DFT results

crystal; system; method; remark; mean Born effective charge of Gd [e]; mean Born effective charge of Hf [e]; mean Born effective charge of Zr [e]; mean Born effective charge of Si [e]; mean Born effective charge of O [e]
polar orthorhombic (Pca21) Hf0.5Zr0.5O2 with Gd on 12.5% of the cation sites, Si on 6.25% of the cation sites and compensating vacancies on 3.12% of the O sites; stress-free, one quasi-random Hf13Zr13Gd4Si2O62 cell; r2SCAN+rVV10; a more distorted form of the stress-free polar phase is lower; 4.04; 5.16; 5.27; 3.88; -2.57